Relaxed structures from a DFT study of C on Cd's site in Mg3CdTe4 (P-43m)

They can include metastable forms and reference structures, such as a clean host or a free molecule. Learned potentials proposed many of the starting structures, and made any amorphous part.

A periodic cell (CCd5Mg18Te24, charge -1, net moment 1 μB), relaxed in DD-RSH-CAM with forces of up to 0.13 eV/Å left:
48
Lattice="6.4584 -6.4584 6.4584 6.4584 -6.4584 -6.4584 6.4584 12.9167 0" pbc="T T T"
Te 7.698 -4.763 -5.094
Te 11.559 4.521 -5.029
Te 11.226 -1.669 -4.866
Mg 10.695 6.944 -4.24
Mg 9.411 -6.551 -3.433
Mg 9.671 0.004 -3.256
Mg 6.41 -3.092 -3.202
Mg 12.928 3.046 -3.244
Mg 6.535 3.256 -3.126
Te 11.066 -4.867 -1.826
Te 8.281 4.879 -1.781
Te 4.848 -4.842 -1.724
Te 14.499 4.763 -1.67
Te 14.561 -1.787 -1.604
Te 8.088 -1.592 -1.606
Te 11.279 1.536 -1.586
Te 4.776 1.647 -1.627
Te 7.997 11.376 -1.498
Te 11.551 -11.331 -1.329
Cd 12.779 -6.378 -0.082
Mg 3.124 3.283 -0.105
Mg 9.663 3.263 -0.059
Mg 9.587 9.621 -0.117
Mg 9.707 -9.652 -0.005
Mg 16.223 -3.376 0.03
Mg 9.643 -3.266 -0.011
Cd 12.971 -0.075 0.023
Cd 6.38 -0.004 0.046
Cd 6.633 6.302 -0.038
Cd 12.867 6.425 -0.029
C 12.084 -11.496 0.758
Te 11.215 -7.99 1.635
Te 14.476 -4.868 1.616
Te 8.039 -4.832 1.646
Te 4.733 -1.727 1.625
Te 11.297 -1.733 1.628
Te 8.09 1.637 1.616
Te 14.647 1.587 1.589
Te 11.365 4.709 1.679
Te 8.279 7.919 1.744
Mg 9.768 0.019 3.157
Mg 6.402 3.196 3.193
Mg 9.568 -6.507 3.318
Mg 6.477 -3.196 3.263
Mg 13.104 3.196 3.317
Mg 9.833 6.263 3.388
Te 8.058 -1.505 4.76
Te 11.39 1.527 4.806

A periodic cell (CCd5Mg18Te24, charge -1, atomic moments summing to 0.5 μB), relaxed in r2SCAN+rVV10:
48
Lattice="6.4584 -6.4584 6.4584 6.4584 -6.4584 -6.4584 6.4584 12.9167 0" pbc="T T T"
Te 7.789 -4.722 -5.149
Te 11.469 4.83 -4.928
Te 11.308 -1.58 -4.774
Mg 9.492 -6.473 -3.457
Mg 6.168 -3.137 -3.339
Mg 12.937 3.179 -3.304
Mg 9.802 6.242 -3.3
Mg 9.614 0.009 -3.227
Te 11.098 -4.846 -1.767
Te 8 -1.706 -1.713
Te 11.309 1.578 -1.655
Te 14.639 4.728 -1.673
Te 11.356 7.942 -1.66
Te 14.644 -1.786 -1.615
Te 4.729 1.694 -1.572
Te 8.103 4.758 -1.63
Te 11.621 -11.291 -1.365
Te 7.938 10.992 -1.402
Cd 12.964 -0.103 -0.076
Cd 6.432 0.011 -0.065
Cd 6.587 -6.541 0.008
Cd 12.654 -6.486 0.047
Mg 9.597 -3.26 -0.004
Mg 9.74 3.196 -0.008
Mg 3.19 3.411 -0.007
Mg 9.734 9.521 -0.032
Mg 9.8 -9.642 0.147
Mg 16.266 -3.296 0.14
Cd 6.621 6.461 0.099
Te 14.448 -4.851 1.618
Te 4.764 -1.62 1.556
Te 11.235 -1.648 1.589
Te 14.637 1.477 1.567
Te 8.097 1.617 1.603
Te 11.433 4.686 1.648
Te 8.019 -4.796 1.716
Te 10.974 -7.839 1.823
Te 8.341 7.939 1.842
Mg 12.841 -3.239 3.234
Mg 6.402 -3.101 3.226
Mg 9.707 0.025 3.243
Mg 13.072 3.048 3.249
Mg 6.448 3.186 3.231
Mg 9.978 6.255 3.397
Mg 8.7 -5.921 4.234
Te 8.007 -1.481 4.826
Te 11.355 1.541 4.887
C 7.268 -5.016 5.667
